Simulation summary

Task: estimate the RPBE on rescaled r2SCAN geometries result for carbon trapped by the aluminum vacancy in Ni3Al (trinickel aluminide) (Pm-3m) (remark: not checked against measurements; run without spin, though r2SCAN would give the crystal moments).
Answer: log10 of the vacancies per host atom needed to trap half of the C (100 °C) -3.4, log10 of the vacancies per host atom needed to trap half of the C (400 °C) -2.5 and log10 of the vacancies per host atom needed to trap half of the C (800 °C) -2.2

Task: estimate the RPBE on rescaled r2SCAN geometries result for C trapped at a vacancy of Si in TiSi2 (Fddd) (remark: not checked against measurements).
Answer: log10 of the vacancies per host atom needed to trap half of the C (100 °C) -18.9, log10 of the vacancies per host atom needed to trap half of the C (400 °C) -10.7 and log10 of the vacancies per host atom needed to trap half of the C (800 °C) -6.9